Simulation summary

Q: What does OFR2 give for TiCu2Si (P4/mmm)?
A: The ΔEf is -0.28 eV/atom.

Q: What does r²SCAN give for MoC (No. 63) (pressure: 4 GPa)?
A: The V/N is 10.9 Å³/atom.